Computed values

B10F12(103) surface (#88) was studied in r2SCAN+rVV10, where its surface formation energy equals 0.15 J/m2.

Within DFT (r2SCAN), Co3FeGe (#63) is found to have a volume per atom of 11.4 A^3/atom.